Task: estimate the WC result for trigonal germanium disulphide in P3₁21.
Answer: computed E_g^dir 1.589 eV